Computed values

Compound; Space group; Theory; Result
V₆FeSi; Pm-3, no. 200; r2SCAN meta-GGA; "⟨V_Bader⟩(V) 11.2 Å3; ⟨V_Bader⟩(Fe) 16.0 Å3; ⟨V_Bader⟩(Si) 17.5 Å3"
YPd2Al; R-3m; r2SCAN meta-GGA; "⟨V_Bader⟩(Y) 15.2 Å3; ⟨V_Bader⟩(Pd) 25.1 Å3; ⟨V_Bader⟩(Al) 10.0 Å3"